DFT results

At the PBEsol0 level, K4STe in R-3m shows a theoretical VBM–CBM gap of 3.46 eV. At the HSE06 hybrid DFT level, La3OSn in Pm-3m (+1.6% biaxial strain in the (001) plane) shows a theoretical VBM–CBM gap of 0.00 eV. At the HSEsol level, SbSeH in P-1 shows a theoretical VBM–CBM gap of 0.00 eV. According to DFT-LDA, BiPY2 in P4/nmm has a theoretical VBM–CBM gap of 0.00 eV. According to N12, AlAuO2 in P63/mmc (on the lattice of AuRhO2) has a theoretical VBM–CBM gap of 0.89 eV. According to r2SCAN meta-GGA, Pt3S5Te in Cm (-1.5% uniaxial strain along [010]) (remark: doubtful: the gap is so narrow that the bands may be crossed or inverted) has a theoretical VBM–CBM gap of 0.07 eV. At the HSE06 hybrid DFT level, AlIn2P2Sb2Ti in P1 (remark: doubtful) shows a theoretical VBM–CBM gap of 1.15 eV. At the HSE06 hybrid DFT level, Ag2CdS4Ti in I-4 (on the lattice of MgAg2TiS4) shows a theoretical VBM–CBM gap of 2.06 eV. At the SOGGA11 level, HRbS in P21/m (+1.5% biaxial strain in the (010) plane) shows a theoretical VBM–CBM gap of 4.55 eV. At the HSE03 level, MoSe3TeZr in P3m1 (-1% biaxial strain in the (0001) plane) shows a theoretical VBM–CBM gap of 0.00 eV. At the HSE06 hybrid DFT level, C3Ge2Si in P3m1 shows a theoretical VBM–CBM gap of 2.24 eV. At the DD-RSH-CAM level, LaYTa2O8 in P2 (-2.4% biaxial strain in the (001) plane) shows a theoretical VBM–CBM gap of 6.84 eV. At the HSE06 hybrid DFT level, AgAl2RuTi2 in P-6m2 shows a theoretical VBM–CBM gap of 0.00 eV. At the GGA-PBEsol level, Al2PSb in R3m shows a theoretical VBM–CBM gap of 0.40 eV. At the B1WC level, CuMgO4Zn2 in Pmm2 shows a theoretical VBM–CBM gap of 2.29 eV. According to HISS, MnFe2Pt in R-3m (remark: not the ground state) has a theoretical VBM–CBM gap of 0.00 eV. At the HSE06+D3(BJ) level, S3Se3Sn2V in R3 (+1.2% biaxial strain in the (0001) plane) shows a theoretical VBM–CBM gap of 0.00 eV. Measurements on CdS (F-43m) find a band gap of 2.4 eV (zincblende, 300 K, direct). At the PBEsol+D3 level, cubic CdS in F-43m shows a theoretical VBM–CBM gap of 1.26 eV. When Si2W (hexagonal, P6222) is measured, the band gap is 0.4 eV (film, resistivity vs temperature). According to r2SCAN meta-GGA, Si2W in P6422 (on the lattice of MnSi2) (remark: doubtful: the gap is so narrow that the bands may be crossed or inverted) has a theoretical VBM–CBM gap of 0.11 eV. According to PBEsol0, Ga5As4Sb in Imm2 has a theoretical VBM–CBM gap of 1.39 eV. According to HSE06 hybrid DFT, SW in P-6m2 has a theoretical VBM–CBM gap of 0.00 eV. According to r2SCAN-L, GeHfV in P4/nmm has a theoretical VBM–CBM gap of 0.00 eV. According to GGA-PBEsol, HfMgO6Y2 in R-3 has a theoretical VBM–CBM gap of 4.51 eV. According to HSE06 hybrid DFT, BrF4I3Sn4 in Cm has a theoretical VBM–CBM gap of 2.60 eV.